First-principles data

When gaseous Si(NHSiMe3) (name: (trimethylsilylamido)silicon) is calculated with CCSD(T)//ωB97X-D3(BJ) (remark: not checked against measurements), the ionisation energy (vertical) is 6.46 eV and the adiabatic IP is 6.16 eV.
We ran B3LYP-D4/C-PCM on the second transition state in the aqueous oxidation of the Si-Si bond of Si(BH3⁻)(SiH3)(OH)-SiH3 (a cluster model of silicon with boron) by HO2⁻ (3 further explicit waters, etchant at 1 mol/L, multistep oxidation; at this point: Si-O forms, Si-Si breaks and O-O breaks) (remark: continuum solvation is poor at so high a charge) and found that its distance between the central Si and the leaving Si is 2.424 Å, its unsigned wavenumber of the imaginary mode is 500 1/cm, its Si···O distance for the bond being formed is 2.744 Å and its angle θ between the incipient bond and the bond to the leaving group (LG) is 40 °.
When P21/c Hf0.5Zr0.5O2 co-doped with 3.12% Y and 3.12% Gd on the cation sublattice, charge-compensated by vacancies on 1.56% of O sites (fully relaxed, single Hf15Zr15YGdO63 SQS) is calculated with HSE06 on r2SCAN+rVV10 geometries (remark: not checked against measurements), the ΔE relative to the polar Pca2_1 phase is -55.6 meV per formula unit.
We ran PBE0-D3(BJ) on r2SCAN+rVV10 geometries on one Xe atom in phosphosilicate glass with one P to eight Si (modelled as Si32P4O74) (at one cell's bottleneck, in a ring of 9 Si, 1 P and 10 O atoms, centred 2.21 Å from the nearest atom of the undisturbed glass, closest contact Xe to O 2.89 Å) (remark: not checked against measurements; the glass is a bond-switching model) and found that its gas permeation barrier, taken as the maximum insertion energy along the easiest path through the glass with respect to the free gas is 2.23 eV and its migration barrier from the lowest-energy site to the highest saddle point on the most favorable path through the glass is 1.98 eV.
When atomic H adsorbed on hydroxylated α-Al2O3(0001), with 5.1 terminal OH and 5.1 bridging OH per nm² (adsorbate density 0.73 nm^-2) is calculated with ωB97M-V//r2SCAN+rVV10 (remark: not checked against measurements), the energy of adsorption, negative when adsorption is favorable is 0.05 eV and the adsorption energy with respect to 1/2 H2(g) is 2.41 eV.
When monoclinic (P21/c) HfO2 with In on 6.25% of the cation sites and Ta on 6.25% of the cation sites (stress-free, one quasi-random Hf28In2Ta2O64 cell) is calculated with r2SCAN+rVV10 (remark: not checked against measurements), the bulk modulus (Voigt–Reuss–Hill average) is 186 GPa and the Hill-averaged shear modulus is 100 GPa.
We ran hybrid DFT (HSE06) on interstitial gallium (Ga_i) in InGaZnO4 [P2/m] (no cation disorder, net spin moment 0 μB in charge state +3 and 1 μB in charge state +2, charge state +3 being a metastable configuration) (remark: the same atoms are lower as another defect; one charge is never the lowest (negative U); such barriers missed their lab check, and real ones can be far lower) and found that its classical hole capture barrier at charge +2 from the configuration coordinate diagram is 0.60 eV.
When an In atom (bonded to 6 O; to 5 O without the defect; 3.31 Å from the defect) at an O vacancy holding one H (charge -1; as H on metal; the missing O was bonded to 4 Zn; nearest metals Zn at 1.3 Å, Zn at 1.7 Å, Zn at 1.7 Å, Zn at 2.8 Å and In at 3.3 Å) in amorphous indium-zinc oxide (1:3 In:Zn) is calculated with LAK on r2SCAN geometries (remark: such values missed their lab check, which had only other elements; a learned potential made the glass; it may ionize in a larger cell; metals trap two of the electrons, and in HSE06 such forms are almost never as stable as charge +1; includes a lasting rearrangement of the glass), the quadrupole coupling constant C_Q of ¹¹⁵In is 137 MHz.
When the reaction Al(CH3)2Cl* + IrCl(CO)3* → Al(CH3)2Cl2* + Ir(CO)3* on Al/Ir-terminated IrAl(110) is calculated with harmonic transition-state theory on RPBE//rev-vdW-DF2 (remark: only an estimate, as no saddle converged; further bonds break past the saddle), the log₁₀(k1/s⁻¹), forward step, per site with θ = 1 for each adsorbed reactant, T = 200 °C is -3.1, the log₁₀(k1/s⁻¹), forward step, per site with θ = 1 for each adsorbed reactant, T = 300 °C is -0.4, the log₁₀(k1/s⁻¹), forward step, per site with θ = 1 for each adsorbed reactant, T = 400 °C is 1.5 and the log10 of the reverse reaction rate per site in s⁻¹ at unit coverages and 300 °C is -1.4.
We ran rev-vdW-DF2 on the reaction RuOF4(g) + 2 CH3CH2OH(g) → Ru(s) + 2 CH3CHO(g) + 1/2 O2(g) + 4 HF(g) (remark: this method missed its lab check, putting depositions too far uphill) and found that its ΔE_elec of reaction is -0.54 eV, its Gibbs free energy change at 200 °C for gaseous reactants and products each at 1 bar is -3.21 eV, its Gibbs free energy change at 300 °C for gaseous reactants and products each at 1 bar is -3.70 eV and its Gibbs free energy change at 400 °C for gaseous reactants and products each at 1 bar is -4.20 eV.
When gaseous Ru(EtCp)(dmpd) (name: (2,4-dimethylpentadienyl)(ethylcyclopentadienyl)ruthenium (DER)) is calculated with r2SCAN-D4//ωB97X-D3(BJ) (remark: not checked against measurements; the ion is at best metastable), the adiabatic electron affinity including structural rearrangement of the anion is -0.38 eV and the vertical detachment energy of the rearranged anion is 1.17 eV.
We ran hybrid DFT (HSE06) on Er on In's site in InAl7N8 [Cm] (an ordered alloy) and found that its emission linewidth at room temperature for electron capture by the +1 charge state is 0.56 eV.
When the adsorbed product of the step N-SiHCl2* + NH3 → N-SiHCl(NH2)* + HCl (earlier: SiHCl3 binds at N-H and loses Cl as HCl) on β-Si3N4(0001) with 6.0 NH2 and 6.0 NH per nm² (coverage 0.67 per nm²) is calculated with r2SCAN on r2SCAN+rVV10 geometries (remark: the product may have lower forms), the change in vacuum level on adsorption (after minus before) is 0.28 eV.
We ran r2SCAN+rVV10 on the reaction C4H12NSi* + H2 → C4H13NSi + H* at a full inhibitor layer of bis(dimethylamino)dimethylsilane (bound by SiMe2(NMe2)2 + H* → SiC4H12N* + C2H7N; 2.0 per nm²) on a-TiO2 with an OH site density of 4.1 sites/nm² (1.46 nm² supercell) (remark: one patch of a glass that a learned potential made; the saddle covers only part of the step) and found that its dTS(Si–H) of the bond formed in the reaction is 1.77 Å, its dTS(H–O) of the bond formed in the reaction is 1.08 Å, its transition-state distance of the cleaved H-H bond is 1.23 Å, its dTS(Si–O) of the bond cleaved in the reaction is 1.75 Å and its minimum possible magnitude of the transition state's imaginary frequency is 986 1/cm.
When tetrakis(dimethylamido)molybdenum adsorbed on a full inhibitor layer of butanethiol (bound by BuSH → C4H9S* + ½ H2; 5.6 per nm²), less one molecule per cell, on bare TiN(100) slab (1.78 nm² supercell) is calculated with transition-state theory on r2SCAN+rVV10 (remark: not checked against measurements; its electronic state is in doubt; the reference layer relaxed to a lower form; with estimated vibrations), the decadic logarithm of the molecular desorption rate constant in s⁻¹ at 150 °C is 11.9.
When Er-doped wurtzite AlN with Er on 16.7% of cation sites (zero external stress, single Al40Er8N48 SQS cell, lowest-lying free (unconstrained) switching path found, 48-f.u. cell) is calculated with DFT (PBEsol) (remark: not checked against measurements), the polarization switching barrier is 67.3 meV per formula unit.
When P substituting for S in free-standing monolayer 1T-HfS2 is calculated with r2SCAN+rVV10 (remark: a lower bound, as the guest's own compounds aren't counted; not checked against measurements), the E_f(q=0) under Hf-rich conditions with black P as the P reference is 0.51 eV and the E_f(q=0) under S-rich conditions with black P as the P reference is 3.11 eV.
When gaseous B(CO) (name: carbonylboron) is calculated with ωB97M-V//ωB97X-D3(BJ), the ground state multiplicity M is 4.
When an O vacancy with 2 Al in place of 2 Hf beside it near the interface of amorphous HfO2 on amorphous In2O3 (0.0 Å into the amorphous HfO2 from interface 1) is calculated with hybrid DFT (HSE06) (remark: one site in one model; this method missed its lab check), the A_iso(17O) of the atom with the highest spin population, q = +1 is -55.4 MHz.
We ran TASK on r2SCAN+rVV10 geometries on a shorted metal/Al0.67Sc0.33N/metal structure ((0001)-oriented wurtzite film, Re(0001) electrodes) (8 cation monolayers, zigzag-chain minority-cation order, hcp Re epitaxially strained to the film, abrupt interfaces, single-domain state) (remark: not checked against measurements) and found that its normal component of the electric field within the film (negative if directed against the polarisation) is 0.5 MV/cm.
We ran hybrid DFT (HSE06) on the nitrogen-tin pair (NO–SnSi) in alpha-quartz SiO2 (charge 0, spin 1/2, about C1 symmetry, nucleus: Sn with 3 O at 1.91 to 1.92 Å and 1 N at 1.99 Å, part of the defect, 1.99 Å from the atom with the most spin) (remark: the isotropic part lacks core polarization) and found that its principal ¹¹⁹Sn hyperfine coupling constant of smallest magnitude is 480 MHz, its intermediate-magnitude principal value of the ¹¹⁹Sn hyperfine tensor is 509 MHz and its principal ¹¹⁹Sn hyperfine coupling constant of largest magnitude is 532 MHz.
When an isolated 0.43 nm thick (100) slab of Mo3Al [Pm-3n] (3-atomic-layer film, mixed Al–Mo termination at each surface) is calculated with RPBE on rescaled r2SCAN geometries (remark: not checked against measurements), the energy per atom relative to the bulk crystal at 0 K (excess atoms referenced to Al metal) is 1.059 eV atom⁻¹ and the surface energy per nominal area at 0 K (excess atoms referenced to Al metal) is 2.39 J/m2.
We ran dielectric-dependent range-separated hybrid r2SCAN on free-standing 2H-WS2 ML with Ta at one W site and an H atom adsorbed beside it (remark: the same atoms are lower as another defect; such values missed their lab check) and found that its (0/1-) CTL above the VBM is 2.58 eV, its (0/1-) CTL below the CBM is 0.34 eV and its Fermi-level position of the 0/-1 charge-state transition, with the vacuum level as zero is -3.85 eV.
We ran DFT (LDA) on a bilayer of α-In2Se3 (fourfold side down) on α-In2Se3 (fourfold side up) in AcBbA CbBaC stacking (sites lettered from the bottom, anions in capitals) (remark: not checked against measurements) and found that its energy relative to AcBbA BaAcB stacking is -9.96 meV per unit cell, its vertical separation between the closest atomic planes of neighboring layers is 2.808 Å, its frequency of the shearing vibration between rigid layers is 14.8 1/cm and its layer-breathing mode (LBM) frequency for rigid layers is 21.5 1/cm.